First-principles data

According to SevenNet-l3i5 (machine-learned potential), a neutral Cu vacancy (V<sub>Cu</sub>) (14-fold site) in orthorhombic Cu<sub>3</sub>ZnAl<sub>2</sub> [#74] (pure-element reservoirs, 24-atom supercell) (remark: doubtful: it relaxed to a cell whose proportions differ from the given one's by over 8%) has a defect formation energy of 0.2 eV.
At the r²SCAN+SOC level, tetragonal Sr<sub>2</sub>Ag<sub>3</sub>In<sub>4</sub>Sn [#115] shows a density of states within about 0.4 eV of the Fermi level of 0.387 states/eV per atom.